First-principles data

compound; case; theory; remark; electron-impact ionisation rate coefficient for Maxwellian electrons at kT = 2 eV [m³/s]; electron-impact ionisation rate coefficient for Maxwellian electrons at kT = 3 eV [m³/s]; electron-impact ionisation rate coefficient for Maxwellian electrons at kT = 5 eV [m³/s]; electron-impact ionisation rate coefficient for Maxwellian electrons at kT = 10 eV [m³/s]
gaseous PbF2; name: lead difluoride; binary-encounter-Bethe (BEB) theory on G0W0 levels//ωB97X-D3(BJ); "not checked against measurements; too low, as an outer core shell is left out"; 6.5e-17; 7.4e-16; 6e-15; 3.6e-14